Relaxed structures from a DFT study of CH3CH(CH3)CH3 adsorbed on Al/Cu-terminated θ-CuAl2(101)

They can include metastable forms and reference structures, such as a clean host or a free molecule. Learned potentials proposed many of the starting structures, and made any amorphous part.

A slab (Al48C4Cu24H10), relaxed in rev-vdW-DF2 with the first 30 atoms held:
86
Lattice="12.0884 0 0 -3.0221 11.6434 0 0 0 25" pbc="T T F"
Al 3.979 2.763 6
Al 10.023 2.763 6
Al 0.957 6.644 6
Al 7.001 6.644 6
Al -2.065 10.525 6
Al 3.979 10.525 6
Cu 0 1.254 6.348
Cu 6.044 1.254 6.348
Cu 3.022 5.135 6.348
Cu 9.066 5.135 6.348
Cu 0 9.016 6.348
Cu 6.044 9.016 6.348
Al 0.957 3.626 6.696
Al 7.001 3.626 6.696
Al 3.979 7.507 6.696
Al 10.023 7.507 6.696
Al 0.957 11.388 6.696
Al 7.001 11.388 6.696
Al 2.065 1.235 7.896
Al 8.11 1.235 7.896
Al -0.957 5.116 7.896
Al 5.088 5.116 7.896
Al 2.065 8.997 7.896
Al 8.11 8.997 7.896
Cu 3.022 3.607 8.244
Cu 9.066 3.607 8.244
Cu 0 7.488 8.244
Cu 6.044 7.488 8.244
Cu 3.022 11.369 8.244
Cu 9.066 11.369 8.244
Al 5.071 2.082 8.591
Al 11.112 2.081 8.589
Al 2.048 5.963 8.591
Al 8.095 5.965 8.591
Al -0.973 9.845 8.591
Al 5.071 9.846 8.591
Al 0.963 3.566 9.751
Al 7.013 3.564 9.755
Al 10.035 7.447 9.759
Al 3.986 7.45 9.751
Al 0.968 11.327 9.756
Al 7.012 11.328 9.758
Cu 3.009 2.043 10.149
Cu 9.053 2.042 10.15
Cu -0.012 5.924 10.149
Cu 6.033 5.924 10.145
Cu 3.009 9.806 10.149
Cu 9.053 9.804 10.149
Al 0.964 0.492 10.503
Al 7.012 0.492 10.506
Al 3.987 4.377 10.508
Al 10.032 4.375 10.507
Al 0.965 8.257 10.507
Al 7.01 8.257 10.505
Al 5.049 1.993 11.645
Al 11.088 1.995 11.651
Al 2.026 5.878 11.654
Al 8.069 5.878 11.652
Al -1 9.757 11.652
Al 5.045 9.755 11.653
Cu 3.043 0.424 12.03
Cu 9.088 0.424 12.034
Cu 0.022 4.308 12.033
Cu 6.069 4.307 12.026
Cu 3.04 8.19 12.034
Cu 9.089 8.187 12.034
Al 1.657 2.517 12.329
Al 7.708 2.517 12.347
Al -1.354 6.402 12.348
Al 4.702 6.424 12.326
Al 1.665 10.284 12.348
Al 7.71 10.281 12.346
H 3.749 3.778 14.221
C 3.711 3.807 15.332
H 1.609 4.414 15.352
H 2.758 5.775 15.35
H 4.229 1.688 15.492
H 2.478 2.003 15.462
H 5.886 3.656 15.497
H 5.279 5.327 15.451
C 2.583 4.758 15.736
C 3.445 2.385 15.829
C 5.066 4.314 15.827
H 2.508 4.824 16.834
H 3.419 2.359 16.93
H 5.084 4.352 16.929

A slab (Al48C4Cu24H10), relaxed in rev-vdW-DF2 with the first 30 atoms held:
86
Lattice="12.0884 0 0 -3.0221 11.6434 0 0 0 25" pbc="T T F"
Al 3.979 2.763 6
Al 10.023 2.763 6
Al 0.957 6.644 6
Al 7.001 6.644 6
Al -2.065 10.525 6
Al 3.979 10.525 6
Cu 0 1.254 6.348
Cu 6.044 1.254 6.348
Cu 3.022 5.135 6.348
Cu 9.066 5.135 6.348
Cu 0 9.016 6.348
Cu 6.044 9.016 6.348
Al 0.957 3.626 6.696
Al 7.001 3.626 6.696
Al 3.979 7.507 6.696
Al 10.023 7.507 6.696
Al 0.957 11.388 6.696
Al 7.001 11.388 6.696
Al 2.065 1.235 7.896
Al 8.11 1.235 7.896
Al -0.957 5.116 7.896
Al 5.088 5.116 7.896
Al 2.065 8.997 7.896
Al 8.11 8.997 7.896
Cu 3.022 3.607 8.244
Cu 9.066 3.607 8.244
Cu 0 7.488 8.244
Cu 6.044 7.488 8.244
Cu 3.022 11.369 8.244
Cu 9.066 11.369 8.244
Al 5.071 2.083 8.591
Al 11.116 2.084 8.591
Al 2.047 5.963 8.589
Al 8.092 5.963 8.591
Al -0.971 9.846 8.591
Al 5.071 9.844 8.591
Al 0.968 3.566 9.758
Al 7.011 3.564 9.757
Al 3.986 7.447 9.753
Al 10.036 7.445 9.755
Al 0.968 11.328 9.759
Al 7.008 11.332 9.75
Cu 3.009 2.042 10.148
Cu 9.053 2.044 10.149
Cu -0.013 5.923 10.15
Cu 6.031 5.925 10.149
Cu 3.01 9.806 10.149
Cu 9.055 9.805 10.145
Al 0.966 0.495 10.505
Al 7.01 0.494 10.507
Al 3.986 4.374 10.503
Al 10.035 4.372 10.505
Al 0.966 8.256 10.506
Al 7.009 8.258 10.508
Al 8.071 5.874 11.642
Al 5.045 1.995 11.652
Al 11.089 1.992 11.653
Al 2.022 5.876 11.651
Al -0.997 9.76 11.651
Al 5.047 9.759 11.656
Cu 3.045 0.425 12.034
Cu 9.085 0.428 12.035
Cu 0.023 4.304 12.034
Cu 6.065 4.306 12.03
Cu 3.043 8.189 12.033
Cu 9.093 8.188 12.025
Al 1.667 2.519 12.347
Al 7.709 2.522 12.348
Al -1.359 6.396 12.347
Al 4.679 6.398 12.333
Al 1.668 10.284 12.348
Al 7.724 10.306 12.325
H 6.901 7.707 14.225
H 7.919 5.715 15.33
C 6.908 7.653 15.336
H 6.143 5.602 15.354
H 9.063 8.01 15.422
H 4.726 7.743 15.47
H 5.524 9.334 15.517
H 8.08 9.49 15.531
C 7.003 6.179 15.731
C 5.611 8.285 15.842
C 8.129 8.43 15.829
H 7.025 6.073 16.828
H 5.576 8.269 16.944
H 8.191 8.394 16.929

A slab (Al48C4Cu24H10), relaxed in rev-vdW-DF2 with the first 30 atoms held:
86
Lattice="12.0884 0 0 -3.0221 11.6434 0 0 0 25" pbc="T T F"
Al 3.979 2.763 6
Al 10.023 2.763 6
Al 0.957 6.644 6
Al 7.001 6.644 6
Al -2.065 10.525 6
Al 3.979 10.525 6
Cu 0 1.254 6.348
Cu 6.044 1.254 6.348
Cu 3.022 5.135 6.348
Cu 9.066 5.135 6.348
Cu 0 9.016 6.348
Cu 6.044 9.016 6.348
Al 0.957 3.626 6.696
Al 7.001 3.626 6.696
Al 3.979 7.507 6.696
Al 10.023 7.507 6.696
Al 0.957 11.388 6.696
Al 7.001 11.388 6.696
Al 2.065 1.235 7.896
Al 8.11 1.235 7.896
Al -0.957 5.116 7.896
Al 5.088 5.116 7.896
Al 2.065 8.997 7.896
Al 8.11 8.997 7.896
Cu 3.022 3.607 8.244
Cu 9.066 3.607 8.244
Cu 0 7.488 8.244
Cu 6.044 7.488 8.244
Cu 3.022 11.369 8.244
Cu 9.066 11.369 8.244
Al 5.07 2.082 8.591
Al 11.113 2.082 8.589
Al 2.048 5.963 8.592
Al 8.095 5.965 8.591
Al -0.974 9.845 8.591
Al 5.071 9.846 8.591
Al 0.964 3.566 9.753
Al 7.014 3.564 9.754
Al 3.986 7.45 9.751
Al 10.035 7.447 9.759
Al 0.967 11.326 9.756
Al 7.012 11.328 9.758
Cu 3.009 2.044 10.15
Cu 9.054 2.042 10.149
Cu -0.012 5.924 10.149
Cu 6.032 5.925 10.145
Cu 3.009 9.805 10.149
Cu 9.053 9.804 10.149
Al 0.963 0.493 10.503
Al 7.015 0.489 10.505
Al 3.986 4.377 10.508
Al 10.032 4.375 10.507
Al 0.965 8.256 10.507
Al 7.011 8.257 10.505
Al 5.051 1.992 11.637
Al 11.088 1.995 11.651
Al 2.024 5.876 11.657
Al 8.069 5.879 11.651
Al -0.999 9.757 11.652
Al 5.045 9.754 11.654
Cu 3.042 0.425 12.03
Cu 9.089 0.423 12.034
Cu 0.02 4.308 12.033
Cu 6.071 4.307 12.024
Cu 3.04 8.189 12.035
Cu 9.089 8.188 12.034
Al 1.656 2.517 12.333
Al 7.708 2.516 12.346
Al -1.354 6.403 12.348
Al 4.699 6.421 12.328
Al 1.665 10.284 12.347
Al 7.711 10.281 12.346
H 3.893 3.688 14.233
H 5.254 1.847 15.235
H 3.52 1.446 15.272
C 3.941 3.592 15.34
H 6.013 4.287 15.395
H 1.779 3.317 15.536
H 2.306 5.015 15.624
H 4.81 5.584 15.584
C 4.282 2.137 15.666
C 5.036 4.536 15.838
C 2.575 3.984 15.904
H 4.342 1.989 16.757
H 5.133 4.469 16.934
H 2.579 3.924 17.005

A slab (Al48C4Cu24H10), relaxed in rev-vdW-DF2 with the first 30 atoms held:
86
Lattice="12.0884 0 0 -3.0221 11.6434 0 0 0 25" pbc="T T F"
Al 3.979 2.763 6
Al 10.023 2.763 6
Al 0.957 6.644 6
Al 7.001 6.644 6
Al -2.065 10.525 6
Al 3.979 10.525 6
Cu 0 1.254 6.348
Cu 6.044 1.254 6.348
Cu 3.022 5.135 6.348
Cu 9.066 5.135 6.348
Cu 0 9.016 6.348
Cu 6.044 9.016 6.348
Al 0.957 3.626 6.696
Al 7.001 3.626 6.696
Al 3.979 7.507 6.696
Al 10.023 7.507 6.696
Al 0.957 11.388 6.696
Al 7.001 11.388 6.696
Al 2.065 1.235 7.896
Al 8.11 1.235 7.896
Al -0.957 5.116 7.896
Al 5.088 5.116 7.896
Al 2.065 8.997 7.896
Al 8.11 8.997 7.896
Cu 3.022 3.607 8.244
Cu 9.066 3.607 8.244
Cu 0 7.488 8.244
Cu 6.044 7.488 8.244
Cu 3.022 11.369 8.244
Cu 9.066 11.369 8.244
Al 5.071 2.082 8.591
Al 11.113 2.082 8.589
Al 2.049 5.963 8.591
Al 8.096 5.965 8.591
Al -0.973 9.845 8.591
Al 5.071 9.846 8.591
Al 0.964 3.566 9.753
Al 7.014 3.564 9.754
Al 10.035 7.447 9.759
Al 3.986 7.451 9.751
Al 0.968 11.326 9.757
Al 7.012 11.328 9.758
Cu 3.009 2.043 10.15
Cu 9.055 2.042 10.149
Cu -0.012 5.924 10.148
Cu 6.032 5.925 10.145
Cu 3.009 9.806 10.15
Cu 9.054 9.804 10.148
Al 0.964 0.492 10.504
Al 7.015 0.491 10.505
Al 3.986 4.377 10.508
Al 10.032 4.374 10.507
Al 0.965 8.256 10.507
Al 7.011 8.258 10.504
Al 5.052 1.992 11.64
Al 11.088 1.994 11.652
Al 2.024 5.877 11.655
Al 8.07 5.879 11.65
Al -1 9.757 11.653
Al 5.045 9.755 11.653
Cu 3.042 0.425 12.03
Cu 9.089 0.422 12.035
Cu 0.021 4.307 12.032
Cu 6.072 4.307 12.024
Cu 3.04 8.19 12.034
Cu 9.089 8.187 12.034
Al 1.657 2.517 12.333
Al 7.71 2.516 12.346
Al -1.354 6.401 12.348
Al 4.696 6.419 12.327
Al 1.66 10.279 12.35
Al 7.711 10.281 12.347
H 3.872 3.72 14.209
H 3.127 1.62 15.349
H 4.903 1.746 15.343
C 3.876 3.676 15.321
H 6.029 4.05 15.412
H 1.692 3.752 15.456
H 2.478 5.349 15.481
H 5.036 5.523 15.505
C 3.979 2.206 15.729
C 2.573 4.304 15.819
C 5.091 4.465 15.811
H 3.989 2.111 16.828
H 2.54 4.303 16.921
H 5.148 4.439 16.912

A slab (Al48C4Cu24H10), relaxed in rev-vdW-DF2 with the first 30 atoms held:
86
Lattice="12.0884 0 0 -3.0221 11.6434 0 0 0 25" pbc="T T F"
Al 3.979 2.763 6
Al 10.023 2.763 6
Al 0.957 6.644 6
Al 7.001 6.644 6
Al -2.065 10.525 6
Al 3.979 10.525 6
Cu 0 1.254 6.348
Cu 6.044 1.254 6.348
Cu 3.022 5.135 6.348
Cu 9.066 5.135 6.348
Cu 0 9.016 6.348
Cu 6.044 9.016 6.348
Al 0.957 3.626 6.696
Al 7.001 3.626 6.696
Al 3.979 7.507 6.696
Al 10.023 7.507 6.696
Al 0.957 11.388 6.696
Al 7.001 11.388 6.696
Al 2.065 1.235 7.896
Al 8.11 1.235 7.896
Al -0.957 5.116 7.896
Al 5.088 5.116 7.896
Al 2.065 8.997 7.896
Al 8.11 8.997 7.896
Cu 3.022 3.607 8.244
Cu 9.066 3.607 8.244
Cu 0 7.488 8.244
Cu 6.044 7.488 8.244
Cu 3.022 11.369 8.244
Cu 9.066 11.369 8.244
Al 5.071 2.084 8.591
Al 11.115 2.083 8.591
Al 2.048 5.963 8.591
Al 8.091 5.963 8.589
Al -0.974 9.844 8.592
Al 5.073 9.846 8.592
Al 0.967 3.564 9.756
Al 7.012 3.566 9.758
Al 3.992 7.446 9.754
Al 10.03 7.447 9.753
Al 0.964 11.331 9.751
Al 7.013 11.328 9.759
Cu 3.009 2.043 10.149
Cu 9.053 2.042 10.149
Cu -0.013 5.925 10.149
Cu 6.032 5.923 10.15
Cu 3.01 9.806 10.145
Cu 9.054 9.805 10.149
Al 0.965 0.494 10.507
Al 7.01 0.495 10.505
Al 3.992 4.371 10.506
Al 10.029 4.374 10.503
Al 0.964 8.258 10.508
Al 7.009 8.256 10.507
Al 2.028 5.874 11.639
Al 5.045 1.992 11.654
Al 11.089 1.995 11.652
Al 8.066 5.876 11.651
Al -0.998 9.758 11.657
Al 5.047 9.76 11.651
Cu 3.04 0.427 12.035
Cu 9.089 0.425 12.034
Cu 0.02 4.306 12.031
Cu 6.066 4.304 12.035
Cu 3.048 8.189 12.025
Cu 9.087 8.189 12.033
Al 1.665 2.522 12.347
Al 7.711 2.519 12.347
Al -1.366 6.397 12.334
Al 4.686 6.398 12.346
Al 1.678 10.303 12.327
Al 7.712 10.284 12.347
H 0.863 7.606 14.231
H 2.267 5.796 15.229
H 0.542 5.352 15.265
C 0.912 7.507 15.338
H 2.965 8.255 15.396
H -1.243 7.178 15.53
H -0.759 8.889 15.622
H 1.728 9.521 15.591
C 1.288 6.061 15.661
C 1.982 8.477 15.84
C -0.464 7.864 15.901
H 1.35 5.912 16.751
H 2.08 8.409 16.936
H -0.46 7.802 17.002
